Cu$_2$Ga$_2$STe$_3$ [C2]; r²SCAN+SOC; mean atomic volume: 24.9 Å^3/atom
VCu [Pm-3m]; RPA@PBEsol (remark: doubtful: it includes the strain energy of another functional's geometry); formation energy per atom: 0.23 eV per atom